rev-vdW-DF2 predicts that PtSn4S10 in C2/m has an orientationally averaged effective hole mass (harmonic average) of 0.698 m_e.
BLYP gives an ultrathin sheet of AlOCl (with the lattice vectors of VOCl) an electron affinity of 2.59 eV.
PET-OMat-S (machine-learned potential) gives CsKReBr6 in F-43m (remark: not the ground state) a polycrystalline longitudinal sound velocity of 1.736 km s⁻¹, a S-wave velocity of the polycrystalline material of 0.894 km s⁻¹ and a Debye temperature from elastic wave velocities of 90.32 K.
In the lab, InCu2 (P63/mmc) shows a formation enthalpy of -24 kJ/mol, or -0.0829 eV/atom (η). MACE-MPA-0 (machine-learned potential) predicts that eta-InCu2 in P63/mmc has a formation energy from the elements of 0.10 eV per atom.
r2SCAN meta-GGA predicts that Ti2TaVN2 in P4mm (-0.5% biaxial strain in the (100) plane) has a density of electronic states g(E) within roughly 0.2 eV on either side of the Fermi level of 0.465 states/eV per atom, a ΔE vs. the undeformed cell of 0.803 meV per atom and an average in-plane normal stress (+ tensile, − compressive) of -2.062 GPa.
RPA@r²SCAN predicts that InGeSb in R3m (remark: doubtful: it includes the strain energy of another functional's geometry) has a formation energy from the elements of 0.16 eV per atom.
LAK gives KH2PO3S in Cm (+1% biaxial strain in the (001) plane) an orientationally averaged effective hole mass (harmonic average) of 6.169 m_e, a ΔE vs. the undeformed cell of 0.338 meV per atom and an average in-plane normal stress (+ tensile, − compressive) of 0.722 GPa.
MACE-MPA-0+D3(BJ) (machine-learned potential) gives Cu2Bi2O2SSe in P4mm (remark: without LO-TO splitting) a highest optical phonon frequency at Γ of 416 cm-1.
DFT (PBEsol) gives KRhF6 in R-3 (+1% biaxial strain in the (10-10) plane) a total magnetic moment per atom of 0.25 μ_B/atom.
DFT (PBEsol) predicts that AlCuY2 in P4/mmm has a density ρ of 5.196 g cm⁻³, a mean nearest-neighbour distance of 3.005 Å, a length of lattice vector a of 3.420 Å, a c-axis lattice parameter of 7.330 Å and a ⟨dNN⟩ (Cu site, 8-fold coordination) of 2.974 Å.
r²SCAN+D3(BJ) predicts that InB7P6As2 in P3m1 (+0.8% equibiaxial strain in (0001)) has a V/N of 13.8 A^3/atom.
rVV10 gives C4H10N2S4 in P21/c (+1.5% shear strain between [010] and [001]) an average electron effective mass of 1.41 m_e.
DD-r²SCANH gives Sn2ScNaO6 in R3 a calculated Eg (direct) of 4.995 eV.
DFT (PBEsol) predicts that Fe2PdNi5 in Pbam (-0.5% biaxial strain in the (001) plane) has a V/N of 11.2 A^3/atom.
TM predicts that C26H18N4Ni in Cmc21 (under 1.5 GPa pressure) has a calculated Eg (direct) of 1.321 eV.
DFT-LDA gives RaCrS2 in P4/nmm (+4.5% biaxial strain in the (001) plane) a V/N of 24.9 A^3/atom.